CrSiTe₃ (space group R-3, no. 148), P_Te, sublattice concentration 1/18 by LDA (remark: doubtful: it includes the strain energy of another functional's geometry) => substitution energy 0.6 eV
MoSTe, Bi_Te in a sheet, sublattice concentration 1/12 by r2SCAN (remark: doubtful: it includes the strain energy of another functional's geometry) => substitution energy 1.4 eV
Au (space group Fm-3m, no. 225), Cu_Au, sublattice concentration 1/27 by PBE => substitution energy 0.0 eV
Pb₃S₂Se (space group P-3m1, no. 164), Bi_Se, sublattice concentration 1/4 by r2SCAN (remark: doubtful: it includes the strain energy of another functional's geometry) => substitution energy 2.5 eV